HSE06 gives antisite Zn on the In sublattice in indium gallium zinc oxide (space group P2/m, no. 10) (Ga and Zn ordered in rows, charge +1, spin 1, on the In site with 6 O at a mean 2.19 Å, about Cs symmetry, nucleus: In with 6 O at 2.15 to 2.24 Å, 2.24 Å from the atom with the most spin, mean of 2 alike) (remark: the isotropic part lacks core polarization) a principal ¹¹⁵In hyperfine value (smallest in size) of -28.2 MHz, a principal ¹¹⁵In hyperfine value (middle in size) of -28.4 MHz and a principal ¹¹⁵In hyperfine value (largest in size) of -30.2 MHz.
HSE06 gives Zn substituting for In in c-diindium trioxide (charge 0, spin 1/2, on the In site with 6 O at a mean 2.19 Å, about C2 symmetry, nucleus: In with 6 O at 2.12 to 2.42 Å, 2.42 Å from the atom with the most spin, mean of 2 alike) (remark: a lower, rearranged state exists; the isotropic part lacks core polarization) a principal ¹¹⁵In hyperfine value (smallest in size) of -157 MHz, a principal ¹¹⁵In hyperfine value (middle in size) of -163 MHz and a principal ¹¹⁵In hyperfine value (largest in size) of -164 MHz.